DFT results

| compound | space group | system | theory | remark | isotropic hyperfine coupling constant of ¹⁷⁷Hf [MHz] | b(¹⁷⁷Hf) in A∥ = a + 2b [MHz] |
|---|---|---|---|---|---|---|
| monoclinic HfO2 | No. 14 | vacancy–C defect pair (V_{O}–C_{O}), charge -1, spin 1/2, on the O site with 4 Hf at a mean 2.20 Å and the O site with 3 Hf at a mean 2.08 Å, about C1 symmetry, nucleus: Hf with 5 O at 2.06 to 2.30 Å and 1 C at 2.09 Å, 3.43 Å from the atom with the most spin | PBEsol on HSE06 geometries | hardly checked against measurements for such a metal; the orbital term is left out, and may be large; the isotropic part lacks core polarization | 27.1 | 5.84 |